compound	symmetry	case	theory	result
YNi2P2	P4/nmm, no. 129	-	PBEsol+DMFT	largest lasting moment of a d shell in the paramagnet 0.048 μB; largest instantaneous moment of a d shell 0.998 μB; mass enhancement of the quasiparticles 1.174
MgMn3SeTe3	Amm2, no. 38	at the lattice parameters of MgZn3SeTe3	r2SCAN meta-GGA	largest spin moment on one atom 4.452 μB